TM predicts that hafnium nickel germanide (HfNiGe) (space group P6_3mc) has an average DOS within approximately ±0.2 eV of the Fermi level of 0.246 states/eV per atom.
PBEsol predicts that a neutral tin-site vacancy (site 3 of 3) in hafnium tin oxide (HfSn3O8) (space group Cm) (36-atom host supercell) has a net spin magnetization integrated over the cell of 4 μ_B and a maximum atom-resolved spin moment of 0.658 μ_B.
HSE06 gives a manganese substitutional on silicon in Zn2SiO4-V (space group Imma) (site fraction 1/4) (remark: doubtful: it includes the strain energy of another functional's geometry) a substitutional energy of 5.0 eV.
AM05 predicts that Zn substituting for Mg in CsMg4Bi3 (space group P4/mmm) (1 in 16) (remark: doubtful: it includes the strain energy of another functional's geometry) has a substitutional energy of 0.8 eV.